[rev-vdW-DF2] Rh(CO) adsorbed on Rh(100): shortest Rh_ads–Rh_surf distance = 2.54 Å, d(C_ads–Rh_surf), shortest = 2.09 Å, Rh-C bond length of the adsorbed species = 2.00 Å, C-O bond length of the adsorbed species = 1.20 Å